defective WZ Zn<sub>0.67</sub>Mg<sub>0.33</sub>O with an uncompensated vacancy fraction of 2.08% on the O sublattice (stress-free, one quasi-random Zn32Mg16O47 cell) was studied in r2SCAN+rVV10, where its Q<sub>Bader</sub>(Zn), mean equals 1.24 e, its Q<sub>Bader</sub>(Mg), mean equals 1.73 e and its Q<sub>Bader</sub>(O), mean equals -1.43 e.

zinc blende ZnO with uncompensated vacancies on 4.17% of the O sites (stress-free, Zn48O46 cell) was studied in r2SCAN+rVV10, where its Q<sub>Bader</sub>(Zn), mean equals 1.23 e and its Q<sub>Bader</sub>(O), mean equals -1.28 e.

Within r2SCAN+rVV10, ZnO (wurtzite), Na content 8.33% and In content 8.33% of cation sites (stress-free, one quasi-random Zn40Na4In4O48 cell) is found to have a Q<sub>Bader</sub>(Zn), mean of 1.28 e, a Q<sub>Bader</sub>(Na), mean of 0.86 e, a Q<sub>Bader</sub>(In), mean of 1.84 e and a Q<sub>Bader</sub>(O), mean of -1.29 e.

Zn<sub>0.67</sub>Mg<sub>0.33</sub>O, layered hexagonal, buckling suppressed by constraint, Y dopant on 4.17% and compensating V<sub>cation</sub> on 2.08% of cation sites (stress-free, one quasi-random Zn29Mg16Y2O48 cell) was studied in r2SCAN+rVV10, where its Q<sub>Bader</sub>(Zn), mean equals 1.30 e, its Q<sub>Bader</sub>(Mg), mean equals 1.74 e, its Q<sub>Bader</sub>(Y), mean equals 2.16 e and its Q<sub>Bader</sub>(O), mean equals -1.46 e.

Within r2SCAN+rVV10, monoclinic (P21/c) ZrO2 with Zn on 3.12% of the cation sites and compensating vacancies on 1.56% of the O sites (clamped to the polar phase's (001) plane at 0% biaxial strain, in its own lowest orientation, one quasi-random Zr31ZnO63 cell) is found to have a Q<sub>Bader</sub>(Zn), mean of 1.37 e, a Q<sub>Bader</sub>(Zr), mean of 2.68 e and a Q<sub>Bader</sub>(O), mean of -1.34 e.

Within r2SCAN+rVV10, rock salt ZnO with Be on 4.17% of the cation sites (stress-free, one quasi-random Zn46Be2O48 cell) is found to have a Q<sub>Bader</sub>(Zn), mean of 1.34 e, a Q<sub>Bader</sub>(Be), mean of 1.76 e and a Q<sub>Bader</sub>(O), mean of -1.35 e.

Within r2SCAN+rVV10, polar orthorhombic (Pca21) Hf<sub>0.5</sub>Zr<sub>0.5</sub>O<sub>2</sub> with Zn on 3.12% of the cation sites and compensating vacancies on 1.56% of the O sites ((001) film at +2% biaxial strain, one quasi-random Zr16Hf15ZnO63 cell) is found to have a Q<sub>Bader</sub>(Zn), mean of 1.36 e, a Q<sub>Bader</sub>(Hf), mean of 2.73 e, a Q<sub>Bader</sub>(Zr), mean of 2.69 e and a Q<sub>Bader</sub>(O), mean of -1.36 e.

Within r2SCAN+rVV10, P42/nmc tetragonal ZrO<sub>2</sub>, Zn on 6.25% of cation sites, compensating O vacancies on 3.12% of O sites (stress-free, one quasi-random Zr30Zn2O62 cell) is found to have a Q<sub>Bader</sub>(Zn), mean of 1.38 e, a Q<sub>Bader</sub>(Zr), mean of 2.69 e and a Q<sub>Bader</sub>(O), mean of -1.35 e.

wurtzite ZnO with 25% Ca on the cation sublattice ((0001) film at 0% biaxial strain, one quasi-random Zn36Ca12O48 cell) was studied in r2SCAN+rVV10, where its Q<sub>Bader</sub>(Zn), mean equals 1.27 e, its Q<sub>Bader</sub>(Ca), mean equals 1.54 e and its Q<sub>Bader</sub>(O), mean equals -1.34 e.

layered hexagonal phase of ZnO with a magnesium cation fraction of 16.7%, constrained to stay flat (clamped to the wurtzite phase's (0001) plane at -2% biaxial strain, one quasi-random Zn40Mg8O48 cell) was studied in r2SCAN+rVV10, where its Q<sub>Bader</sub>(Zn), mean equals 1.28 e, its Q<sub>Bader</sub>(Mg), mean equals 1.74 e and its Q<sub>Bader</sub>(O), mean equals -1.35 e.

sphalerite-structure ZnO:Ca (4.17 at.% of cations) (stress-free, one quasi-random Zn46Ca2O48 cell) was studied in r2SCAN+rVV10, where its Q<sub>Bader</sub>(Zn), mean equals 1.28 e, its Q<sub>Bader</sub>(Ca), mean equals 1.53 e and its Q<sub>Bader</sub>(O), mean equals -1.29 e.

Within r2SCAN+rVV10, zinc blende ZnO with Ca on 33.3% of the cation sites (stress-free, one quasi-random Zn32Ca16O48 cell) is found to have a Q<sub>Bader</sub>(Zn), mean of 1.25 e, a Q<sub>Bader</sub>(Ca), mean of 1.52 e and a Q<sub>Bader</sub>(O), mean of -1.34 e.